Computed values

Q: What does HSE06 give for the (V$_{O}$ + V$_{La}$) complex in rhombohedral LaAlO$_3$ (in its lowest form at each charge) (remark: rough, as the host's stress is far from linear; depends on the cell's size; one charge is only metastable; not checked against measurements)?
A: The rate of change with pressure of E$_T$ − E$_V$ for the (+1/0) level is -21 meV/GPa and the d[E$_C$ − ε(+1/0)]/dP is 12 meV/GPa.

Q: What does DD-r2SCAN give for interstitial Si in alpha-quartz SiO2 [P3221] (in its lowest form at each charge) (remark: a doubtful state; depends on the cell's size; not checked against measurements)?
A: The rate of change with pressure of E$_T$ − E$_V$ for the (+4/+2) level is 63 meV/GPa and the d[E$_C$ − ε(+4/+2)]/dP is 66 meV/GPa.